Computed values

## Ca2In8Pt [P4/mmm]
r²SCAN results
reflectance (λ = 450 nm): 72 %
reflectance (λ = 550 nm): 74 %
reflectance (λ = 633 nm): 76 %
reflectance (λ = 650 nm): 76 %

## Mg3PdPt2 [P4/mmm]
r²SCAN results
absorptive part of the interband relative permittivity at 0.5 eV: 14
absorptive part of the interband relative permittivity at 0.75 eV: 22
absorptive part of the interband relative permittivity at 1 eV: 25
absorptive part of the interband relative permittivity at 1.25 eV: 23
absorptive part of the interband relative permittivity at 1.5 eV: 19
absorptive part of the interband relative permittivity at 2 eV: 13

## Ga2Ir3Mg2 [R-3m]
r²SCAN results
density of states at the Fermi level with spin-orbit coupling: 0.49 per eV per atom

## FeHfTa [I4mm]
r²SCAN results
K0: 161 GPa